Simulation summary

Within ωB97M-V/C-PCM//B3LYP-D4, acidic In–N hydrolysis (cluster: In(OH)2(H2O)-NH2, model for: InN, etchant: aq. H3O⁺) (hydrolysis reaction, 3 additional explicit waters, etchant concentration 1 mol/L) (remark: this method missed its lab check; the change with temperature is unreliable; the metal has fewer neighbors than in many solids, so may react far more easily than its film; the metal may hold too few waters; ωB97M-V's barriers on metals are below measured ones) is found to have a per-bond log10 TST rate (rate in s⁻¹) for 1 M etchant at T = 80 °C of 3.4 and a per-bond log10 TST rate (rate in s⁻¹) for 1 M etchant at T = 160 °C of 5.1.
Within ωB97M-V/SMD//B3LYP-D4, the second transition state in the aqueous cleavage of the Si-O bond of Si(OH)2-O in the ring Si(OH)2O(SiH2O)4 (a cluster model of SiO2) by HF with HCl (3 further explicit waters, etchant at 1 mol/L, its parts already together, associative path; at this point: H transfer) is found to have a Si-O Wiberg bond order (bond to the leaving group) of 0.45, an IAO net charge q(Si) of the central atom of 1.92 e and an IAO charge on the leaving O of -0.93 e.
Within r2SCAN+rVV10, polar o-phase HfO2 (Pca2_1) doped with Ca on 3.12% of cation sites, with 1.56% of the O sites vacant for charge compensation and a further 3.12% vacant uncompensated (fully relaxed, one Hf31CaO61 special quasirandom structure (SQS), single-domain, x_1 along the long axis and x_3 along P, with P referenced to fluorite) (remark: not checked against measurements) is found to have a piezoelectric coefficient d33 of -2.7 pm/V, a piezoelectric coefficient d31 of -1.8 pm/V, a piezoelectric coefficient d32 of -1.9 pm/V, a piezoelectric coefficient d15 of -2.2 pm/V, a piezoelectric coefficient d24 of 6.2 pm/V and an effective piezoelectric coefficient d33,f of a clamped film along c of -3.93 pm/V.
Within r2SCAN, a N atom occupying a Sb lattice site (N_Sb) in ordered AlSb0.125As0.875 in F-43m, No. 216 (ordered phase of the alloy) is found to have a QTAIM charge of the N atom with the defect in the 0 charge state of -2.47 e.
Within r2SCAN, Ta hopping between interstitial positions in hafnon (hafnium orthosilicate) (path: the lowest for long-range travel along one line, charge +2) (remark: not checked against measurements) is found to have an E_m of 0.25 eV.
The removal of one surface atom as Ru(g) on initially clean Ru(10-10) after adsorption of 8.7 F atoms per nm² (0.92 nm² slab cell) was studied in RPBE//r2SCAN+rVV10 (remark: not checked against measurements; an upper bound; its electronic state is in doubt; r2SCAN+rVV10's magnetism here may be an artefact), where its ΔE_removal at the most favorable site found, with any ligands drawn from the surface equals 6.29 eV.
Within r2SCAN with HSE06 band edges, an Ir atom occupying a La lattice site (Ir_La) in hexagonal lanthana in P-3m1, No. 164 is found to have a ZPL energy for hole capture by the -1 charge state of 2.70 eV, a Franck–Condon relaxation energy on hole trapping by the -1 charge state of 0.95 eV, a mean phonon energy of the q → q + 1 hole-capture transition with q = -1 of 61 meV, a lower-bound estimate of the Huang–Rhys parameter S for hole trapping in charge state -1 of 15.7, a classical barrier for nonradiative hole capture in charge state -1 of 0.80 eV and a free-to-bound emission linewidth at 300 K (hole capture in charge state -1) of 0.62 eV.
vacancy-compensated Gd-doped Pca2₁ HfO2, Gd on 12.5% of cation sites and vacancies on 3.12% of O sites ((001)-oriented film at +2% epitaxial strain, biaxial, one Hf28Gd4O62 special quasirandom structure, uniform switching through the Pbcm phase, oxygen ions passing through the cation planes) was studied in PBEsol (remark: the same calculation in r2SCAN+rVV10 missed its lab check; real films switch at far lower fields), where its E_c (intrinsic, max. path slope, forward) equals 16.9 MV/cm and its ideal coercive field from the steepest point of the switching energy profile, backward equals 28.7 MV/cm.